Calculated properties

- an isolated pair of neutral Rh and W atoms, lowest electronic state found, classical scattering by the repulsive part of the potential, by centre-of-mass energy: scalar-relativistic MP2 (remark: not checked against measurements; less sure, as one determinant describes the pair poorly; far from CCSD(T), as second order isn't enough) momentum-transfer cross section (at 300 eV) 3.23 Å², momentum-transfer cross section (at 1000 eV) 1.95 Å², momentum-transfer cross section (at 3000 eV) 1.10 Å²
- Si-doped m-Hf0.5Zr0.5O2 (P21/c), 6.25 cat% Si, clamped to the polar phase's (111) plane at -1% biaxial strain, in its own lowest orientation, one quasi-random Hf15Zr15Si2O64 cell: HSE06 on r2SCAN+rVV10 geometries (remark: not checked against measurements; the monoclinic phase is strongly distorted) calculated band gap (counting any defect levels) 5.77 eV
- F-loss channel forming InF(OH)⁻ in DEA to gaseous InF2(OH): B2GP-PLYP-D3(BJ)//ωB97X-D3(BJ) (remark: not checked against measurements) thermochemical threshold energy at 0 K 1.58 eV
- baddeleyite-type HfO2, beryllium substituting for hafnium (BeHf), net spin 1 μB at charge -1 and 0 μB at charge -2: DD-r2SCAN (remark: it has rearranged away from the named sites; one charge is never the lowest (negative U); from an extrapolated curve; such values missed their lab check) relaxation energy (charge -1, from the geometry of charge -2) 1.24 eV, Huang Rhys factor (charge -1, from the geometry of charge -2) 37
- bare TiN(100) slab, (1-ethyl-1,4-cyclohexadiene)(ethylbenzene)ruthenium adsorbed on a full inhibitor layer of acetic acid (bound by AcOH → C2H3O2* + ½ H2; 5.6 per nm²), 1.78 nm² cell: r2SCAN+rVV10 (remark: its electronic state is in doubt) shortest distance from the molecule's H to an inhibitor's H 2.07 Å, height of the precursor's Ru above the undisturbed layer's top heavy atom 2.8 Å, net Bader charge of the adsorbed molecule 0.03 e
- zinc-blende GeSi, antimony substituting for silicon (SbSi), ordered model, charge +1, no free-carrier scattering, 1e20 defects/cm³: PBEsol (partly with r2SCAN force constants) + T-matrix and Boltzmann transport (remark: the same calculation in r2SCAN missed its lab check on dopants that give free carriers; the real, disordered material conducts heat much less well) mean phonon-defect scattering rate (0.5 THz) 0.023 ns⁻¹, mean phonon-defect scattering rate (1 THz) 0.52 ns⁻¹, mean phonon-defect scattering rate (1.5 THz) 6.5 ns⁻¹, mean phonon-defect scattering rate (2 THz) 130 ns⁻¹, mean phonon-defect scattering rate (3 THz) 37 ns⁻¹, mean phonon-defect scattering rate (4 THz) 33 ns⁻¹
- heavily doped β-Ga2O3 (C2/m) in which Sn occupies 1.67% of the Ga positions (N_Sn = 6.3×10²⁰ cm⁻³), periodic array of neutral dopants, site beside 6 O, at the undoped r2SCAN lattice, site symmetry m, no spin-orbit coupling: r2SCAN (remark: not checked against measurements) Fermi level above the conduction band edge 0.830 eV
- non-polar orthorhombic (Pbcn) HfO2 with Al on 6.25% of the cation sites and compensating vacancies on 1.56% of the O sites, clamped to the polar phase's (001) plane at 0% biaxial strain, in its own lowest orientation, one quasi-random Hf30Al2O63 cell: r2SCAN+rVV10 volume per cation site 36.17 Å³, mean in-plane stress (positive if tensile) 5.4 GPa
- isolated neutral Ba–Re diatomic system, lowest electronic state found, relative to the separate atoms: scalar-relativistic Hartree-Fock (remark: not checked against measurements) interaction energy (0.4 Å apart) 8791.2 eV, interaction energy (0.45 Å apart) 6101.0 eV, interaction energy (0.5 Å apart) 4389.6 eV, interaction energy (0.6 Å apart) 2432.8 eV, interaction energy (0.7 Å apart) 1406.7 eV, interaction energy (0.8 Å apart) 841.1 eV
- adsorbed SiHI3 on Si-terminated NbSi2(10-12): optB88-vdW//rev-vdW-DF2 (remark: the same calculation in rev-vdW-DF2 missed its lab check on binding energies; an adsorbate has partly split; some starts fell apart, so it may be short-lived) harmonic free energy of adsorption at 10 Pa (200 °C) -0.26 eV, harmonic free energy of adsorption at 10 Pa (300 °C) 0.01 eV, harmonic free energy of adsorption at 10 Pa (400 °C) 0.27 eV
- otherwise H-covered Ge(110), band of the Ge-H stretch of GeH bonded to three Ge (one mode per cell) at the reacting site before the step SiH4(g) → SiH3* + H* (at two bonded surface atoms (bare Ge and bare Ge)), 1.4 nm² cell: rev-vdW-DF2 (remark: not checked against measurements) infrared intensity (per cell, field normal to the surface) 14 km/mol
- ZnInGaO4 [R3m], scandium substituting for indium (ScIn), ordered model, neutral: r2SCAN on-site force constant of Sc (softest direction) 8.4 eV/Å², on-site force constant of Sc (intermediate direction) 15.8 eV/Å², on-site force constant of Sc (stiffest direction) 15.8 eV/Å²
- gaseous NbOCl⁻, quartet, anion of: chlorooxoniobium: ωB97X-D3(BJ) harmonic wavenumber (mode 1 of 3 in ascending order) 124 cm-1, harmonic wavenumber (mode 2 of 3 in ascending order) 309 cm-1, harmonic wavenumber (mode 3 of 3 in ascending order) 950 cm-1
- Ir3Si5 [P2_1/c]: rev-vdW-DF2 (remark: not checked against measurements) harmonic free energy of formation at 200 °C -0.572 eV/atom, harmonic free energy of formation at 300 °C -0.570 eV/atom, harmonic free energy of formation at 400 °C -0.569 eV/atom
- isolated neutral Mg–Nb diatomic system, lowest electronic state found, head-on collision, by centre-of-mass energy: scalar-relativistic PBE0 (remark: not checked against measurements) distance of closest approach (at 1 eV) 2.124 Å, distance of closest approach (at 3 eV) 1.908 Å, distance of closest approach (at 10 eV) 1.600 Å, distance of closest approach (at 30 eV) 1.299 Å, distance of closest approach (at 100 eV) 0.992 Å, distance of closest approach (at 300 eV) 0.719 Å
- clean Si(111)-(2×2) with adatoms, neutral Al atom on Si's site, 1.54 nm² cell: RPBE//r2SCAN+rVV10 (remark: r2SCAN+rVV10 missed its lab check; the reference has a trapped carrier, so it depends on that one's depth) segregation energy from the sixth atomic layer to an adatom's place (negative if favourable) -1.12 eV, segregation energy from the sixth atomic layer to the top atomic layer (a site that bears an adatom) (negative if favourable) -0.71 eV, segregation energy from the sixth atomic layer to the top atomic layer (a threefold site) (negative if favourable) -0.53 eV, segregation energy from the sixth atomic layer to the second atomic layer (negative if favourable) -0.46 eV, segregation energy from the sixth atomic layer to the third atomic layer (negative if favourable) -0.31 eV
- one chlorine atom per cell adsorbed on MnP-type RhSi(010), 142 Å² surface cell: LAK + Boltzmann transport (remark: the same calculation in r2SCAN missed its lab check on pure metals) diffuseness 1 - p of electron scattering (share of drift momentum lost, 0 if specular) 0.702, added resistivity times thickness per surface of a thick film (averaged over current directions) 142.34 μΩ cm nm, added resistivity times thickness per surface of a thick film (current along [100]) 233.53 μΩ cm nm, added resistivity times thickness per surface of a thick film (current along [001]) 51.01 μΩ cm nm, diffuse-scattering cross-section per defect 0.5 Å², rise in resistivity times thickness over the clean surface's, scaled to one defect per nm² 1.10 μΩ cm nm
- NiSi [Pnma], randomly placed B atoms on Si sites, 12.0 per 100 lattice sites, or 24% of the Si sites, atoms at rest, averaged over directions: r2SCAN + Kubo-Greenwood on PBEsol geometries (remark: not checked against measurements; a cell changed shape, which a film might not allow) residual resistivity 27.5 μΩ cm, residual resistivity per defect concentration 2.3 μΩ cm per % of sites
- amorphous mixed oxide of indium, gallium and zinc in the atomic proportions 5:1:6, O atom (bonded to 1 In, 1 Ga and 1 Zn at 1.84 to 2.14 Å), defect-free, quenched sample 4: LAK on r2SCAN geometries (remark: such values missed their lab check; a learned potential made the glass) quadrupole coupling C_Q of ¹⁷O -4.65 MHz
- zinc blende ZnO with uncompensated vacancies on 2.08% of the O sites, stress-free, Zn48O47 cell: HSE06 on r2SCAN+rVV10 geometries (remark: not checked against measurements) energy relative to the wurtzite phase 21.7 meV per formula unit
- otherwise hydrogen-terminated Si(001) 2x1 surface, reaction Cl* + H* → HCl(g) (recombinative desorption) with one atom from each of two neighbouring top atoms that aren't dimerised (GeH-Cl and GeH-H), 2.36 nm² cell: RPBE//r2SCAN+rVV10 (remark: not checked against measurements; the surface rearranged as it relaxed) reaction energy (to the separated products) -0.01 eV, reaction energy (to the adsorbed products, before desorption) 0.06 eV, desorption energy of the gaseous product -0.08 eV
- initially clean InP(110) with 8.2 adsorbed HCl molecules per nm², 1.47 nm² cell: rev-vdW-DF2//r2SCAN+rVV10 (remark: a rebuilt layer, which a real surface needn't reach; r2SCAN+rVV10 missed its lab check on level shifts) shift of the vacuum level from the unmodified surface (against the potential deep in the slab) 0.82 eV
- amorphous SiO2 surface at a coverage of 4.1 OH per nm², Cl atom (in Cl2Si; bonded to Si; one of 2 alike) of reacted SiCl2 (inserted into a surface Si-O bond), coverage 0.69 per nm²: HSE06 ΔSCF on r2SCAN+rVV10 geometries (remark: not checked against measurements; one small patch, and a learned potential made the glass; the surface is metastable, as it has a lower form; other products may be lower) core-level Cl 2p3/2 binding-energy shift (relative to Cl bonded to Si in gaseous SiCl2) -0.58 eV
- dissociation of adsorbed CH3NH into adsorbed CH3 and NH on the Si-terminated TaSi2(10-12) surface: optB88-vdW//rev-vdW-DF2 (remark: the same calculation in rev-vdW-DF2 missed its lab check; the surface itself rearranges) activation barrier from the adsorbed reactant 2.07 eV